Calculated properties

Pt2Se3Te3Zr (#8); r2SCAN+D3(BJ); mean spacing of the layers 6.035 Å
ordered Hf0.5Ti0.5Se2 (#12); PBE+D3(BJ); mean spacing of the layers 5.971 Å
NbSnS4 (P2/m); PBE+D3(BJ); mean spacing of the layers 5.590 Å
AlAs2Br2Nb (#6); PBE+D3(BJ); mean spacing of the layers 6.220 Å